HSE06 on r2SCAN geometries predicts that an In atom (neighbours O at 2.07, 2.22, 2.24 and 2.29 Å; H at 1.78 Å; nearest metal In at 3.29 Å; 1.78 Å from the defect) at an O vacancy holding two H (charge +2; as one H on metal and a hydroxyl; the missing O was bonded to 3 In and 1 Zn; nearest metals In at 2.0 Å, Zn at 2.3 Å, In at 2.4 Å, In at 2.8 Å and Zn at 2.8 Å) in amorphous InGaZnO_x (In/Ga/Zn molar ratio 2/1/3) (remark: such values missed their lab check, which had only other elements; a learned potential made the glass) has a ¹¹⁵In quadrupolar coupling constant C_Q of -469 MHz and an EFG asymmetry parameter η of 0.41.
LAK on r2SCAN geometries predicts that AlP:C (F-43m, N_C = 7.6×10²⁰ cm⁻³, 3.12% of P sites) (periodically repeated neutral dopants, lattice constants fixed at the undoped r2SCAN values, no SOC) (remark: not checked against measurements) has a doping-induced energy shift of the bottom level of the split CB edge manifold of 0.042 eV, a Bloch spectral weight of the lowest-lying level of the split CB edge of 66 %, a doping-induced shift of the second-lowest level of the split conduction band edge of 0.123 eV and an unfolding weight of the second CBM sublevel in order of increasing energy of 33 %.